We ran PBE+U on MgHgZn₃S₅ (magnesium mercury zinc sulfide) (space group R3m) and found that its computed smallest direct gap is 0.927 eV.